Task: estimate the HISS result for the (S(Si)–Cl(i)) defect complex in diamond cubic Si (net spin 0 μB at charge +1 and 1 μB at charge 0) (remark: it has rearranged away from the named sites; one vibration describes it poorly; other motions may carry the capture; from an extrapolated curve; such barriers missed their lab check, and real ones can be far lower).
Answer: Marcus capture barrier (hole capture at charge 0) 0.35 eV

Q: What does DD-r2SCAN give for N(O) in monoclinic HfO2 (on the O site with 3 Hf neighbours at a mean 2.08 Å, net spin 1 μB at charge +2 and 0 μB at charge +1, in a metastable form at charge +1) (remark: it has rearranged away from the named sites; one charge is never the lowest (negative U); the host also self-traps holes; such barriers missed their lab check, and real ones can be far lower)?
A: The Marcus capture barrier (hole capture at charge +1) is 0.17 eV.

Q: What does DD-r2SCAN give for a vacancy of O next to a vacancy of O in β-Ga2O3 (space group C2/m) (on the O site with 3 Ga neighbours at a mean 1.91 Å and the O site with 3 Ga neighbours at a mean 1.87 Å, net spin 1 μB at charge +1 and 0 μB at charge 0, in a metastable form at charge 0) (remark: one charge is never the lowest (negative U); one vibration describes it poorly; the host also self-traps holes; such barriers missed their lab check, and real ones can be far lower)?
A: The Marcus capture barrier (hole capture at charge 0) is 1.24 eV.

Q: What does HSE06 give for Fe(i) in quartz (SiO2) (space group No. 154) (net spin 3 μB at charge +1 and 4 μB at charge 0, in a metastable form at charge 0) (remark: the carrier changes its orbital on the way; from an extrapolated curve; such barriers missed their lab check, and real ones can be far lower)?
A: The Marcus capture barrier (electron capture at charge +1) is 0.18 eV and the Marcus capture barrier (hole capture at charge 0) is 1.75 eV.